Simulation summary

Within LAK, MoReSe4 (P-6m2) is found to have a DOS near EF (about ±0.2 eV) of 0.331 states/eV per atom, a degree of spin polarisation around EF of 98.83 % and a highest spin moment of any atom of 1.099 μ_B. TaCoNi2 (Amm2) (-1.5% biaxial strain in the (001) plane) was studied in DFT-PBEsol, where its DOS near EF (about ±0.2 eV) equals 0.385 states/eV per atom, its E(ε) − E(0) equals 7.997 meV atom⁻¹ and its mean in-plane stress (negative in compression) equals -7.384 GPa. Within DFT-PBEsol, HfNi4Cd (F-43m) is found to have a DOS near EF (about ±0.2 eV) of 0.705 states/eV per atom, an arithmetic mean of the Voigt and Reuss shear moduli of 85.86 GPa, a Hill Young's modulus EH of 223.8 GPa, an elastic stiffness c11 of 281.9 GPa, an elastic stiffness c12 of 143.6 GPa and an elastic stiffness c44 of 99.19 GPa. Within DFT-PBEsol, Pd2CuSn (P4/mmm) is found to have a DOS near EF (about ±0.2 eV) of 0.391 states/eV per atom and a mean Fermi speed of 6.799 10⁵ m/s. Within DFT-PBEsol, Ir3CuAl6 (P3m1, no. 156) (constrained to the Ni3CuAl6 lattice) is found to have a DOS near EF (about ±0.2 eV) of 0.376 states/eV per atom. Nb6MnMg (Pm-3) was studied in DFT (LDA) (remark: doubtful), where its DOS near EF (about ±0.2 eV) equals 0.682 states/eV per atom. Within PBEsol+SOC, TiFePb (P6_3/mmc, no. 194) (remark: not the ground state) is found to have a DOS near EF (about ±0.2 eV) of 1.237 states/eV per atom and a maximum absolute local orbital moment of 0.096 μ_B. Within rev-vdW-DF2, BaVS3 (Pm-3m, no. 221) (under 6 GPa pressure) is found to have a DOS near EF (about ±0.2 eV) of 0.501 states/eV per atom and a degree of spin polarisation around EF of 12.98 %. Within DFT (LDA), Co2CuAl4 (R-3m) is found to have a DOS near EF (about ±0.2 eV) of 0.328 states/eV per atom. Within TM, Pd2Si (P-62m, no. 189) (biaxially strained by -2% in the (11-20) plane) is found to have a DOS near EF (about ±0.2 eV) of 0.205 states/eV per atom. Rh2CoGe (I4/mmm, no. 139) was studied in AM05, where its DOS near EF (about ±0.2 eV) equals 1.014 states/eV per atom, its mean Fermi speed equals 2.623 10⁵ m/s, its degree of spin polarisation around EF equals -43.90 % and its highest spin moment of any atom equals 1.631 μ_B. Au3Al (Immm) was studied in DFT-r2SCAN, where its DOS near EF (about ±0.2 eV) equals 0.230 states/eV per atom and its mean Fermi speed equals 9.715 10⁵ m/s.